{"formula": "Li2RuBr6", "sg": "P-31m", "xc": "r²SCAN+D3(BJ)", "net magnetic moment [μB/atom]": 0.22}
{"formula": "SmCo2Ge2", "sg": "I4/mmm", "case": "(101) slab, 3.7 Å thick layer", "xc": "DFT (PBEsol)", "net magnetic moment [μB/atom]": 1.38}
{"formula": "TiVCoAl", "sg": "F-43m", "case": "(110) slab, 4.2 Å thick layer", "xc": "DFT (r2SCAN)", "net magnetic moment [μB/atom]": 1.00}
{"formula": "CoCu4", "case": "(0001) film, about 10 Å thick ({111} on the underlying cubic axes), with Ag for the outermost Cu", "xc": "LDA (VWN)", "net magnetic moment [μB/atom]": 0.30}